Zr2Ga (I4/mcm)
functional: TPSS
D(E) averaged from about 0.4 eV below to about 0.4 eV above E_F: 1.007 states/eV per atom

GaInSSe (P3m1), ultrathin sheet, 2 layers
functional: HSE06@PBE
remark: doubtful
E_vac − E_VBM: 6.6 eV